Computed values

FeLi2P2S6 (space group P312) (+1% biaxial strain in the (0001) plane) was studied in PBE, where its maximum site-projected spin moment equals 3.404 Bohr magnetons.
CrFe3O6 (chromium iron oxide) (space group R3) was studied in LDA, where its maximum site-projected spin moment equals 3.235 Bohr magnetons.